DFT results

otherwise hydrogen-covered silicon (001)-(2×1) surface with SB steps in the rebonded configuration, reaction SiH2Cl2(g) → SiH2Cl* + Cl* (dissociative adsorption) at the two atoms of the upper terrace's last dimer (bare Si and bare Si), 4.73 nm² cell
functional: transition-state theory on RPBE//r2SCAN+rVV10
remark: r2SCAN+rVV10 missed its lab check on barriers
log10 of the gas-surface reaction rate in s⁻¹ per free site at a reactant gas pressure of 1 Torr and 400 °C: -0.7
log10 of the gas-surface reaction rate in s⁻¹ per free site at a reactant gas pressure of 1 Torr and 600 °C: -0.2
log10 of the gas-surface reaction rate in s⁻¹ per free site at a reactant gas pressure of 1 Torr and 800 °C: 0.2
log10 of the gas-surface reaction rate in s⁻¹ per free site at a reactant gas pressure of 1 Torr and 1000 °C: 0.5